Simulation summary

At the optB88-vdW//rev-vdW-DF2 level, the surface reaction CHCHCHCC(ads) + O(ads) → CCHCHCC(ads) + OH(ads) on Ir(100) (remark: the same calculation in rev-vdW-DF2 missed its lab check; a lower minimum lies just before the saddle) shows an E_TS − E_IS, with the reactants adsorbed separately as the initial state of 0.58 eV.
According to rev-vdW-DF2, the reaction acac* + CH3OH* → Hacac* + CH3O* on Rh(100) (Hacac: acetylacetone (enol), acac: acetylacetonate) (remark: this method missed its lab check; close to its periodic image, so may depend on the cell's size; a lower minimum lies just before the saddle) has an E_TS − E_IS, with the reactants adsorbed separately as the initial state of 0.04 eV.
According to r²SCAN+rVV10//rev-vdW-DF2, Ru(CH2CHCHCH2)(CO)3* + O* → Ru(CH2CHCHCH)(CO)3* + OH* on Ru(0001) (10.1 O/nm² precoverage) (surface cell area 1.59 nm²) (remark: the same calculation in rev-vdW-DF2 missed its lab check on clean surfaces' barriers; a ligand is bound by another atom than usual) has an E_TS − E_IS, with the reactants adsorbed separately as the initial state of 2.05 eV.